DFT results

* NaAgAl2Se4 (sodium silver aluminum selenide) (I-4): DFT-PBEsol density 4.138 g/cm³, mean distance to the nearest neighbour 2.475 Å, lattice constant a 6.183 Å, lattice constant c 10.51 Å, mean distance from Ag to its 4 nearest neighbours 2.662 Å, mean distance from Na to its 4 nearest neighbours 2.785 Å
* W2AlGe3 (tungsten aluminum germanide) (Amm2): DFT-r2SCAN density 11.30 g/cm³, mean distance to the nearest neighbour 2.680 Å, lattice constant a 4.668 Å, lattice constant b 4.668 Å, lattice constant c 8.259 Å, mean distance from Ge to its 10 nearest neighbours 2.721 Å
* Fe2CoNiGe8 (iron cobalt nickel germanide) (Immm): DFT-r2SCAN density 6.696 g/cm³, mean distance to the nearest neighbour 2.294 Å, lattice constant a 6.182 Å, lattice constant b 8.061 Å, lattice constant c 8.066 Å, mean distance from Co to its 6 nearest neighbours 2.301 Å
* HfTiMn2Cu8Ga4 (I4/mmm): DFT-r2SCAN density 8.637 g/cm³, mean distance to the nearest neighbour 2.572 Å, lattice constant a 6.000 Å, lattice constant c 12.00 Å, mean distance from Ti to its 14 nearest neighbours 2.766 Å, mean distance from Hf to its 14 nearest neighbours 2.806 Å
* InGa2AlP2N2 (P2): DFT-r2SCAN density 4.702 g/cm³, mean distance to the nearest neighbour 2.104 Å, lattice constant a 5.092 Å, lattice constant b 5.045 Å, lattice constant c 5.105 Å, β of the conventional cell 91.38 °
* Ba2LaRuS5O (I4mm): DFT-r2SCAN (remark: not the ground state) density 4.685 g/cm³, mean distance to the nearest neighbour 2.460 Å, lattice constant a 7.280 Å, lattice constant c 9.240 Å, mean distance from O to its nearest neighbour 1.986 Å, mean distance from S to its nearest neighbour 2.362 Å
* Cu4Zn2SiGeSe8 (Amm2): DFT-PBEsol density 5.486 g/cm³, mean distance to the nearest neighbour 2.365 Å, lattice constant a 7.833 Å, lattice constant b 7.824 Å, lattice constant c 11.04 Å, mean distance from Ge to its 4 nearest neighbours 2.413 Å
* Cu2C2N2SeS (Pm): DFT-HSE06 density 3.140 g/cm³, mean distance to the nearest neighbour 1.496 Å, mean distance from S to its nearest neighbour 1.666 Å, mean distance from Se to its nearest neighbour 1.818 Å
* HfGe2SiO8 (Immm): DFT-PBEsol density 6.750 g/cm³, mean distance to the nearest neighbour 1.853 Å, lattice constant a 5.872 Å, lattice constant b 6.237 Å, lattice constant c 6.446 Å, mean distance from Ge to its 6 nearest neighbours 1.914 Å
* Y-Sn compound Y3Sn4 (Cmcm): DFT-r2SCAN density 6.415 g/cm³, mean distance to the nearest neighbour 3.051 Å, lattice constant a 4.328 Å, lattice constant b 11.45 Å, lattice constant c 15.49 Å, mean distance from Sn to its 8 nearest neighbours 3.154 Å
* Pd12TeSeS2 (Imm2): DFT-PBEsol density 10.17 g/cm³, mean distance to the nearest neighbour 2.357 Å, lattice constant a 7.736 Å, lattice constant b 11.78 Å, lattice constant c 5.548 Å, mean distance from Se to its 6 nearest neighbours 2.410 Å
* Rb6Na2Au4BiSb3 (Cm): DFT-HSE06 density 5.544 g/cm³, mean distance to the nearest neighbour 3.127 Å, lattice constant a 12.91 Å, lattice constant b 13.33 Å, lattice constant c 8.018 Å, β of the conventional cell 123.5 °
* Ti3VB4 (Cm): DFT-r2SCAN density 4.853 g/cm³, mean distance to the nearest neighbour 2.058 Å, lattice constant a 6.432 Å, lattice constant b 6.041 Å, lattice constant c 4.486 Å, β of the conventional cell 111.0 °
* Sr-Pd-In-Ga compound Sr2Pd4InGa (C2/c): DFT-r2SCAN density 7.119 g/cm³, mean distance to the nearest neighbour 2.723 Å, lattice constant a 8.928 Å, lattice constant b 11.74 Å, lattice constant c 8.288 Å, β of the conventional cell 122.5 °
* TiV3N4 (titanium vanadium nitride) (Pm-3m): DFT-r2SCAN density 6.007 g/cm³, mean distance to the nearest neighbour 2.070 Å, lattice constant a 4.140 Å, mean distance from Ti to its 6 nearest neighbours 2.070 Å, mean distance from V to its 6 nearest neighbours 2.070 Å
* SrRuO3 (strontium ruthenium oxide) (Imma): DFT-r2SCAN density 6.447 g/cm³, mean distance to the nearest neighbour 2.088 Å, lattice constant a 5.535 Å, lattice constant b 7.825 Å, lattice constant c 5.630 Å, mean distance from Ru to its 6 nearest neighbours 1.990 Å [measured: SrRuO3 (orthorhombic, Pnma): density 6.484 g/cm³]
* Co-Cu compound CoCu8 (I4/mmm): DFT-PBEsol density 9.319 g/cm³, mean distance to the nearest neighbour 2.496 Å, lattice constant a 7.529 Å, lattice constant c 3.566 Å, mean distance from Cu to its 12 nearest neighbours 2.515 Å
* ZrGe2N4 (I-42d): DFT-HSE06 density 5.950 g/cm³, mean distance to the nearest neighbour 1.880 Å, lattice constant a 7.295 Å, lattice constant c 6.136 Å, mean distance from Zr to its 8 nearest neighbours 2.463 Å, mean distance from Ge to its 8 nearest neighbours 2.467 Å
* CsAgRuBrCl5 (P1): DFT-PBEsol density 3.486 g/cm³, mean distance to the nearest neighbour 2.488 Å, lattice constant a 6.496 Å, lattice constant b 6.660 Å, lattice constant c 7.578 Å, mean distance from Cl to its nearest neighbour 2.318 Å
* La-Y-Ni-Au compound La5YNi4Au4 (P-1): DFT-r2SCAN density 9.136 g/cm³, mean distance to the nearest neighbour 2.695 Å, lattice constant a 5.904 Å, lattice constant b 7.898 Å, lattice constant c 8.164 Å, mean distance from La to its 8 nearest neighbours 3.105 Å
* SrPt4Sb4P2 (Cc): DFT-r2SCAN density 9.720 g/cm³, mean distance to the nearest neighbour 2.522 Å, lattice constant a 9.086 Å, lattice constant b 8.510 Å, lattice constant c 12.53 Å, β of the conventional cell 91.53 °
* NaCu4Se2S2 (P3m1): DFT-r2SCAN density 5.124 g/cm³, mean distance to the nearest neighbour 2.361 Å, lattice constant a 3.889 Å, lattice constant c 12.35 Å, mean distance from S to its 4 nearest neighbours 2.297 Å, mean distance from Se to its 4 nearest neighbours 2.361 Å
* Ga3AlN3As (Pm): DFT-r2SCAN density 5.402 g/cm³, mean distance to the nearest neighbour 2.007 Å, lattice constant a 5.522 Å, lattice constant b 3.362 Å, lattice constant c 5.847 Å, β of the conventional cell 90.36 °
* Hg3Te2Se (Pm): DFT-r2SCAN density 7.716 g/cm³, mean distance to the nearest neighbour 2.751 Å, lattice constant a 7.881 Å, lattice constant b 4.565 Å, lattice constant c 11.51 Å, β of the conventional cell 103.3 °
* Ga2SiSe (I-42d): DFT-r2SCAN density 4.419 g/cm³, mean distance to the nearest neighbour 2.428 Å, lattice constant a 5.680 Å, lattice constant c 11.48 Å, mean distance from Si to its 4 nearest neighbours 2.384 Å
* W2ReMo2S6Se4 (Cm): r2SCAN+D3(BJ) density 7.293 g/cm³, mean distance to the nearest neighbour 2.425 Å, lattice constant a 15.75 Å, lattice constant b 3.256 Å, lattice constant c 11.15 Å, β of the conventional cell 92.69 °
* Ca4As7P (Cm): DFT-r2SCAN density 4.355 g/cm³, mean distance to the nearest neighbour 2.652 Å, lattice constant a 8.797 Å, lattice constant b 7.455 Å, lattice constant c 8.896 Å, β of the conventional cell 110.7 °
* Zr-Ir-Al-Ga compound Zr2Ir2Al3Ga (Cm): DFT-r2SCAN density 8.814 g/cm³, mean distance to the nearest neighbour 2.577 Å, lattice constant a 9.731 Å, lattice constant b 4.170 Å, lattice constant c 6.662 Å, β of the conventional cell 90.26 °
* Zr5NbB4C (C2/m): DFT-r2SCAN density 6.078 g/cm³, mean distance to the nearest neighbour 2.331 Å, lattice constant a 10.76 Å, lattice constant b 4.804 Å, lattice constant c 6.735 Å, β of the conventional cell 108.4 °
* Ti3Fe3AsP2 (P-62m): DFT-r2SCAN density 6.619 g/cm³, mean distance to the nearest neighbour 2.367 Å, lattice constant a 5.950 Å, lattice constant c 3.666 Å, mean distance from P to its 9 nearest neighbours 2.449 Å, mean distance from As to its 9 nearest neighbours 2.442 Å
* SnSi3Ge4C8 (Fmm2): DFT-HSE06 density 5.243 g/cm³, mean distance to the nearest neighbour 1.939 Å, lattice constant a 6.419 Å, lattice constant b 6.424 Å, lattice constant c 18.11 Å, mean distance from Si to its 4 nearest neighbours 1.907 Å
* Hf2TiSnS4Se4 (C2/m): r2SCAN+D3(BJ) density 5.721 g/cm³, mean distance to the nearest neighbour 2.537 Å, lattice constant a 12.10 Å, lattice constant b 7.314 Å, lattice constant c 8.630 Å, β of the conventional cell 132.6 °